Simulation summary

Compound; Space group; Theory; Imaginary part of the interband dielectric function at 0.5 eV; Imaginary part of the interband dielectric function at 0.75 eV; Imaginary part of the interband dielectric function at 1 eV; Imaginary part of the interband dielectric function at 1.25 eV; Imaginary part of the interband dielectric function at 1.5 eV; Imaginary part of the interband dielectric function at 2 eV
NdZn3; Pnma; r²SCAN; 53; 48; 44; 33; 25; 22